DFT results

Ga3Al3P4As2 [Pm], neutral Ga vacancy (next to 4 P), 24-atom cell
functional: MS1
remark: doubtful: a missing or small moment may come from starting with too little spin, or none
calculated widest gap near the Fermi level: 1.545 eV